Ba4SbPCl2 (P2/m)
functional: r2SCAN+rVV10
hole mass (along b): 0.45 m_e
hole mass (along [101]): 2.9 m_e

Bi6VO8(PO4)2 (C2, monoclinic)
functional: r2SCAN+U
magnetic moment: 0.00 μB per atom

Tl3USn2Se6 (C2/m)
functional: r2SCAN+rVV10
theoretical band gap: 0.87 eV

La3InO6 (Cmc21, orthorhombic)
functional: r²SCAN
mean Bader charge (La): 2.14 e
mean Bader charge (In): 1.75 e
mean Bader charge (O): -1.36 e

Y3Al3Sn2 (Cmcm, orthorhombic)
functional: r²SCAN
mean Bader basin volume (Y): 17.9 Å³
mean Bader basin volume (Al): 21.8 Å³
mean Bader basin volume (Sn): 35.1 Å³

CaCeGeO5 (C2/c, monoclinic)
functional: r²SCAN
hole mass (at 4° from c): 0.95 m_e
hole mass (along b): 13 m_e
hole mass (at 4° from the normal to the bc plane): 19 m_e

C13H13Cl2CuN3OS (P-1, triclinic)
functional: r2SCAN+rVV10
nearest neighbours (N–H): 1.02 Å
nearest neighbours (H–C): 1.08 Å
nearest neighbours (C–O): 1.25 Å
nearest neighbours (N–C): 1.34 Å
nearest neighbours (C–C): 1.38 Å
nearest neighbours (C–S): 1.77 Å

La6PdCl11 (C2/m)
functional: r2SCAN+rVV10
magnetisation: 0.023 T

RbK2Te3 (Cmcm, orthorhombic)
functional: r2SCAN+rVV10
width of hyperbolic range: 2.08 eV
mean interband ε2 from 800 to 2500 nm: 0.17

Ba4AlSn3 (Pmm2)
functional: r²SCAN
elastic constant (C11): 58.6 GPa
elastic constant (C12): 18.8 GPa
elastic constant (C13): 13.0 GPa
elastic constant (C22): 54.4 GPa
elastic constant (C23): 18.1 GPa
elastic constant (C33): 49.6 GPa

Li2AgYBr6 (C2)
functional: r2SCAN+rVV10
energy above hull: 12 meV/atom
cohesive energy: 3.59 eV/atom
density: 4.32 g/cm³

C34H26F2N10O4Pd (P-1, triclinic)
functional: r2SCAN+rVV10
mean Bader basin volume (Pd): 15.8 Å³
mean Bader basin volume (C): 10.6 Å³
mean Bader basin volume (O): 16.4 Å³
mean Bader basin volume (N): 11.0 Å³
mean Bader basin volume (H): 6.3 Å³
mean Bader basin volume (F): 16.2 Å³

CsRb3Tl2F6 (C2/m, monoclinic)
functional: r²SCAN
volume: 22.9 Å³ per atom

TlMnSbCl6 (P312)
functional: r2SCAN+U+rVV10 shifted to the HSE06 gap
refractive index at long wavelengths: 2.00
electronic permittivity: 3.99
refractive index at 589 nm: 2.08
birefringence at long wavelengths: 0.023
birefringence at 589 nm: 0.026
Abbe number: 16

HfCrMn (Imma, orthorhombic)
functional: r²SCAN
permittivity at 633 nm (ε1): 2.3
permittivity at 633 nm (ε2): 23

La5AgSn3 (P63/mcm, hexagonal)
functional: r²SCAN
plasma frequency: 1.80 eV
rms Fermi velocity: 2.80 ×10⁵ m/s
resistivity times mean free path: 45.8 ×10⁻¹⁶ Ω m²
lowest plasma frequency: 1.20 eV
highest plasma frequency: 2.61 eV
resistivity times mean free path along best axis: 22.2 ×10⁻¹⁶ Ω m²

CrRhSbO6 (P42nm, tetragonal)
functional: HSE06
sizes of the largest moments within atomic spheres (Cr): 2.39 μB
sizes of the largest moments within atomic spheres (Rh): 0.51 μB

C14H8Cu2N6O (C2/c, monoclinic)
functional: r2SCAN+rVV10
energy above hull: 292 meV/atom
cohesive energy: 5.30 eV/atom
density: 2.04 g/cm³

barium diuranate (I41/amd, tetragonal)
functional: r²SCAN
elastic constant (C11): 189 GPa
elastic constant (C12): 68.3 GPa
elastic constant (C13): 49.4 GPa
elastic constant (C33): 81.5 GPa
elastic constant (C44): 36.3 GPa
elastic constant (C66): 46.6 GPa

Ca2MgAuN (P4/mmm, tetragonal)
functional: r²SCAN
reflectance (450 nm): 25 %
reflectance (550 nm): 20 %
reflectance (633 nm): 19 %
reflectance (650 nm): 24 %

MgCrSi2O6 (Pbca)
functional: r2SCAN+U shifted to the HSE06 gap
onset of direct absorption at 1 per μm: 3.85 eV
theoretical onset above band gap: 0.01 eV
onset of direct absorption at 10 per μm: 7.25 eV
direct absorption at 589 nm: 0.00 per μm
efficiency of an ideal solar cell 0.5 μm thick by direct absorption: 0.1 %

Hf3TeCl7 (Cm, monoclinic)
functional: r2SCAN+rVV10
mean Bader basin volume (Hf): 13.8 Å³
mean Bader basin volume (Te): 41.7 Å³
mean Bader basin volume (Cl): 29.2 Å³

FeCoAl2 (Pmma, orthorhombic)
functional: r²SCAN
bulk modulus: 138 GPa

Li4Ni3Fe(PO4)4 (Pm, monoclinic)
functional: HSE06
sizes of the largest moments within atomic spheres (Fe): 3.45 μB
sizes of the largest moments within atomic spheres (Ni): 1.74 μB

YNi4Zn8 (I4/mmm, tetragonal)
functional: r²SCAN
plasma frequency: 5.08 eV
rms Fermi velocity: 5.38 ×10⁵ m/s
resistivity times mean free path: 10.7 ×10⁻¹⁶ Ω m²
lowest plasma frequency: 4.10 eV
highest plasma frequency: 5.51 eV
resistivity times mean free path along best axis: 9.39 ×10⁻¹⁶ Ω m²

Ca3Zn2Ge4 (C2/m, monoclinic)
functional: r²SCAN
states at the Fermi level per eV per atom of its element (Ca 3d): 0.15
states at the Fermi level per eV per atom of its element (Zn 3d): 0.007
states at the Fermi level per eV per atom of its element (Ge 4s): 0.029
states at the Fermi level per eV per atom of its element (Ge 4p): 0.20

CuZnIrO4 (Imma, orthorhombic), recoil-free γ-ray resonance absorption by iridium-193
functional: r²SCAN
isomer shift against Ir metal (Ir): -0.98 mm/s

CaY3Ti4O12 (P1)
functional: r2SCAN+U
electron mass (at 19° from b): 1.8 m_e
electron mass (at 26° from the normal to the bc plane): 4.3 m_e
electron mass (at 19° from the normal to the ab plane): 5.1 m_e

C14H9Fe2O7PS2 (P-1)
functional: r2SCAN+rVV10
theoretical least direct gap: 2.78 eV

Sr5Cd4In (P4/mmm, tetragonal)
functional: r²SCAN
plasma frequency: 4.49 eV
rms Fermi velocity: 6.18 ×10⁵ m/s
resistivity times mean free path: 16.7 ×10⁻¹⁶ Ω m²
lowest plasma frequency: 4.17 eV
highest plasma frequency: 4.64 eV
resistivity times mean free path along best axis: 15.0 ×10⁻¹⁶ Ω m²

MgZrCoNi (F-43m, cubic)
functional: r²SCAN
interband ε2 (3 eV): 15
interband ε2 (5 eV): 8.0

CuC2N8·H2O (C2/c, monoclinic)
functional: r²SCAN
bulk over shear modulus: 2.55
longitudinal sound speed: 5.67 km/s
transverse sound speed: 2.88 km/s
mean sound speed: 3.23 km/s
Debye temperature: 440 K
minimum lattice thermal conductivity: 1.3 W/(m K)